Simulation summary

We ran r²SCAN + Boltzmann transport on Al-terminated R-3c Al5Mo(10-11) with a flat, clean surface (cut with its top layer 0.32 Å above the next (Al) layer, termination variant 1, primitive surface cell) (remark: this method missed its lab check on pure metals) and found that its non-specularity 1 − p of electron scattering (0 if specular) is 0.906, its direction-averaged (ρ − ρ_bulk)·d per surface of a thick film is 36.99 μΩ cm nm, its (ρ_film − ρ_0)·t/2 for a thick film with two identical surfaces, j ∥ [1-210] is 34.34 μΩ cm nm, its (ρ_film − ρ_0)·t/2 for a thick film with two identical surfaces, j ∥ [10-1-2] is 39.61 μΩ cm nm, its diffuse fraction (1 − p) for the unrelaxed atomic positions, 0 for mirror-like reflection is 0.800 and its excess resistivity × film thickness per surface, thick-film limit, assuming completely diffuse surface scattering is 40.81 μΩ cm nm.

We ran HSE06 on a hydrogen-on-selenium substitution (H_Se) in monoclinic arsenic(III) selenide in P2_1/c, monoclinic (site 4e (2 × As, mean bond length 2.41 Å)) (remark: a charge may not be stable; this method missed its lab check) and found that its charge-state transition level (1+/0) referenced to the VBM is 0.94 eV, its charge-state transition level (1+/0) under the CBM is 1.12 eV, its charge-state transition level (0/1−) referenced to the VBM is 1.13 eV and its charge-state transition level (0/1−) under the CBM is 0.93 eV.

When the reaction Si-O + NH3 → Si-NH2 + H-O of one molecule with one Si-O bond in amorphous SiOCN with 11 at.% H (Si40O40N18C10H14 model) (for one representative 1.62 Å Si–O bond, attacked Si coordinated by 3 O and 1 N, leaving O by 2 Si, Si–O–Si angle 120°) is calculated with PBE0-D3(BJ) on r²SCAN+rVV10 geometries (remark: the same calculation in r2SCAN+rVV10 missed its lab check on reaction energies; the glass is a bond-switching model; the attacked bond doesn't fully break), the overall reaction energy from the free gas molecule and guest-free glass to the product (negative if downhill) is 1.46 eV.

We ran r²SCAN+rVV10 on the reaction HBr(g) → Br(surface) + 1/2 H2(g) on TiN (100) surface, bare before adsorption, with 8.4 × 10¹⁴ Br atoms/cm² adsorbed (A = 0.71 nm² per surface cell) (remark: not checked against measurements) and found that its mean reaction energy between zero coverage and this coverage is -1.37 eV.

When MoO2Cl2 adsorbed on hydroxylated ZrO2(-111) in the monoclinic phase, with 4.5 bridging OH/nm² (1.33 nm² surface unit cell, gas-phase pressure of 10 Pa) is calculated with transition-state theory on optB88-vdW//r²SCAN+rVV10 (remark: not checked against measurements; includes a rearrangement of the surface), the log10 of the equilibrium site occupancy (fraction of sites) by the intact molecule at 250 °C, neglecting reactions is 0.0.

When the band of the N-H stretch of weakly hydrogen-bonded NH bonded to two Si (one mode per cell) on amorphous Si3N4 with 4.3 F and 4.3 NH per nm² (A_cell = 1.2 nm²) is calculated with rev-vdW-DF2 (remark: such values missed their lab check in r2SCAN+rVV10; one small patch, and a learned potential made the glass), the harmonic frequency is 3435 cm-1.

When CH3CHNCH3 adsorbed on the ScSi (010) face terminated by scandium and silicon (c axis shortest, b axis longest) is calculated with r²SCAN+rVV10//rev-vdW-DF2 (remark: the same calculation in rev-vdW-DF2 missed its lab check on binding energies; the program warned about an electronic state), the Gibbs adsorption energy within the harmonic approximation at 200 °C and 10 Pa is -0.39 eV, the Gibbs adsorption energy within the harmonic approximation at 300 °C and 10 Pa is -0.13 eV and the Gibbs adsorption energy within the harmonic approximation at 400 °C and 10 Pa is 0.14 eV.

We ran BEEF-vdW on rev-vdW-DF2 geometries on an ordered monolayer of the phosphonic acid C8H19O3P (R-PO(OH)2 → RPO3H* + H*, R = octyl, H* on a surface anion) on bare wurtzite ZnO(10-10) (Γ = 2.98 molecules nm⁻², 1/cell) (remark: this kind of calculation missed its lab check; such changes were mostly too negative) and found that its change in work function after coating, taken as the vacuum-level step with band bending neglected is -0.49 eV.

We ran ωB97M-V//r²SCAN+rVV10 on the reaction Zr* + F* + HBr(g) → ZrBr* + HF(g) at a top Zr atom (originally bonded to 6 F) on β-ZrF4(-111) (1.80 nm² cell) (remark: not checked against measurements) and found that its reaction energy of ligand uptake is 0.31 eV.

When NH3 adsorbed on Mo(110) precovered with 7.1 NH per nm² (1.12 nm² cell) is calculated with optB88-vdW//rev-vdW-DF2 (remark: the same calculation in rev-vdW-DF2 missed its lab check on clean surfaces; the layer rearranges into a lower form than its reference; the search may have missed a lower arrangement of the layer), the adsorbate binding energy (negative = attractive) is -0.73 eV and the adsorption energy penalty vs. the clean surface (positive = weaker binding) is 0.39 eV.

We ran transition-state theory on r²SCAN+rVV10 on the etch step *NbOCl2 + *Cl → NbOCl3(g) (the Nb is an adatom, and takes Cl from the terrace) on Nb(110) + 0.8 Cl nm⁻² (terrace) (A = 1.23 nm² per surface cell) (remark: not checked against measurements; a higher saddle may lie on the way; the products lie above the transition state) and found that its base-10 logarithm of the rate constant over the barrier, in s⁻¹, at 25 °C is 4.0, its base-10 logarithm of the rate constant over the barrier, in s⁻¹, at 250 °C is 7.6 and its base-10 logarithm of the rate constant over the barrier, in s⁻¹, at 600 °C is 9.6.

We ran rev-vdW-DF2 on the reaction Al(N(CH3)2)2(Me-amd)* → Al(N(CH3)2)2* + Me-amd* on Al/Co-terminated CoAl(110) (Me-amd: N,N'-dimethylacetamidinate) (remark: this method missed its lab check; the program warned about an electronic state) and found that its transition-state energy relative to the adsorbed reactant is 0.31 eV and its E_TS relative to the gas-phase reactant is -1.90 eV.

We ran PBE0-D3(BJ)/SMD//B3LYP-D4 on Si–N bond cleavage by F⁻ in the silicon nitride cluster model SiF3-NHSiH3 in aqueous solution (microsolvated by 3 extra waters, 1 mol/L etchant, associative route) (remark: this method missed its lab check; in ωB97M-V/SMD it lies below a neighboring minimum, so is no barrier from that side; the vibrations don't confirm a saddle) and found that its free energy of the Si–F bond-forming transition state TS1 relative to the isolated reactants at 25 °C is 21.3 kJ mol⁻¹.

When the gas-phase ligand exchange Rh(Me-amd)(CO)2 + BH3 → RhH(CO)2 + BH2N(C(CH3)(NCH3))(CH3) (Me-amd: N,N'-dimethylacetamidinate) is calculated with r²SCAN-D4//ωB97X-D3(BJ) (remark: not checked against measurements), the enthalpy of the singlet transition state for step 2 of 2 relative to the separated reactants at 298 K is -114.4 kJ mol⁻¹.

We ran HSE06-D3(BJ)//r²SCAN+rVV10 on the reaction Cl* + H* → HCl(g) (recombinative desorption) at two neighbouring rebonded atoms at a step's foot (Si-Cl and Si-H) on otherwise bare Si(001)-2×1 surface with rebonded SB-type steps (lateral cell area of 4.73 nm²) (remark: not checked against measurements; a structure isn't fully relaxed; other bonds change too; the steps were kept buckled, though a level form with spins is lower in some methods) and found that its reaction energy including product desorption is 3.08 eV.

When an isolated neutral Al–Zr atom pair (lowest potential curve found, separated-atom asymptote set to zero) is calculated with scalar-relativistic LDA (remark: not checked against measurements), the E_int at R = 0.5 Å is 1045.4 eV, the E_int at R = 0.6 Å is 582.0 eV, the E_int at R = 0.7 Å is 349.6 eV, the E_int at R = 0.8 Å is 226.0 eV, the E_int at R = 0.9 Å is 152.7 eV and the E_int at R = 1 Å is 103.2 eV.